Simulation summary

2H-MoTe2 in P63/mmc, +2% uniaxial strain along [11-20]; vdW-DF-cx; total energy per atom referenced to zero strain 3.483 meV per atom; uniaxial stress σ (positive in tension) 2.188 GPa
CaF2-type nickel disilicide, +0.75% shear strain between [001] and [110]; GFN1-xTB (tight binding); total energy per atom referenced to zero strain 0.034 meV per atom; shear stress σs 0.117 GPa
Nb2Ru3Co3 in P-4m2, +1% uniaxial strain along [100], other dimensions held; PET-OMat-S (machine-learned potential); total energy per atom referenced to zero strain 1.210 meV per atom; uniaxial stress σ (positive in tension) 2.876 GPa
cubic gallium arsenide, +4.5% uniaxial strain along [110]; MACE-MPA-0 (machine-learned potential); total energy per atom referenced to zero strain 11.76 meV per atom; uniaxial stress σ (positive in tension) 3.389 GPa